1. MgRhGe2 (Cmcm), (170) surface: DFT (r2SCAN) WF 3.96 eV